Nb3CTe3 in P21/m
functional: r2SCAN meta-GGA
σ_abs/V for a small spherical nanoparticle in water at λ = 400–700 nm: 14 μm²/μm³
σ_abs/V for a small spherical nanoparticle in water at λ = 700–1350 nm: 6.1 μm²/μm³

Ba2Pd in I41/amd
functional: r2SCAN meta-GGA
σ_abs/V for a small spherical nanoparticle in water at λ = 400–700 nm: 33 μm²/μm³
σ_abs/V for a small spherical nanoparticle in water at λ = 700–1350 nm: 9.4 μm²/μm³

Fe-Al compound Fe3Al in I4/mmm
functional: r2SCAN meta-GGA
σ_abs/V for a small spherical nanoparticle in water at λ = 400–700 nm: 16 μm²/μm³
σ_abs/V for a small spherical nanoparticle in water at λ = 700–1350 nm: 6.8 μm²/μm³

nickel iridium indium boride (NiIr2InB) in P4/mmm
functional: r2SCAN meta-GGA
σ_abs/V for a small spherical nanoparticle in water at λ = 400–700 nm: 16 μm²/μm³
σ_abs/V for a small spherical nanoparticle in water at λ = 700–1350 nm: 5.0 μm²/μm³

Nb-W-In compound Nb14WIn in P4/mmm
functional: r2SCAN meta-GGA
σ_abs/V for a small spherical nanoparticle in water at λ = 400–700 nm: 13 μm²/μm³
σ_abs/V for a small spherical nanoparticle in water at λ = 700–1350 nm: 3.2 μm²/μm³

Sr-Mg-Ga compound SrMg6Ga4 in P-6m2
functional: r2SCAN meta-GGA
σ_abs/V for a small spherical nanoparticle in water at λ = 400–700 nm: 9.2 μm²/μm³
σ_abs/V for a small spherical nanoparticle in water at λ = 700–1350 nm: 4.3 μm²/μm³

Rh-Ir-Ga compound RhIrGa2 in P4/mmm
functional: r2SCAN meta-GGA
σ_abs/V for a small spherical nanoparticle in water at λ = 400–700 nm: 14 μm²/μm³
σ_abs/V for a small spherical nanoparticle in water at λ = 700–1350 nm: 6.9 μm²/μm³

La-Ru-Zn compound La6RuZn2 in Amm2
functional: r2SCAN meta-GGA
σ_abs/V for a small spherical nanoparticle in water at λ = 400–700 nm: 16 μm²/μm³
σ_abs/V for a small spherical nanoparticle in water at λ = 700–1350 nm: 3.8 μm²/μm³